compound  space group  functional  energy of formation [eV per atom]  experiment
HoRh  Pm-3m  MACE-MPA-0 (a learned potential that was trained on PBE), at its own relaxed structure and not DFT's  -0.9  formation enthalpy -174 kJ/mol (298 K, high temperature calorimetry)